Calculated properties

At the DFT-PBEsol level, a (1 1 0)-oriented Ir2O2F3 surface in C2/c (t_film = 8.7 Å) shows a density of states within about 0.2 eV of the Fermi level of 0.722 states/eV per atom.

According to WC, a (1 1 0)-oriented MnRhTe surface in F-43m (t_film = 8.6 Å) has a density of states within about 0.2 eV of the Fermi level of 0.480 states/eV per atom, a spin polarisation near the Fermi level of 84.75 % and a largest spin moment on one atom of 4.062 μB.